Calculated properties

InP, P$_{\mathrm{In}}$-P$_{\mathrm{In}}$ associate, charge 0, atom: P with 4 P at 2.25 to 2.82 Å, part of the defect by DFT-r2SCAN → net Bader charge on P in the ground state 0.09 e, P Bader charge variation ΔQ with respect to the perfect lattice 0.91 e
IrO$_2$ [P4$_2$/mnm], interstitial phosphorus diffusion, highest saddle point along the three-dimensional migration path, P with 3 O in its first coordination shell by DFT-r2SCAN → net Bader charge of phosphorus 2.99 e, QTAIM atomic basin volume of P 4.6 Å^3
MoSi$_2$ [I4/mmm], brittle cleavage along a (001) sheet of P solutes occupying Si lattice sites, C11b structure with 2.44 P atoms per nm² (equivalently 1 per 4 2D primitive cells), neutral cell, separation between planes 1.33 Å apart, both faces terminated by Si, relaxed fracture surface with P on it by DFT-r2SCAN → net Bader charge of phosphorus -0.65 e, closest P-Si contact 2.472 angstrom, height of phosphorus relative to the outermost substrate atom -0.06 angstrom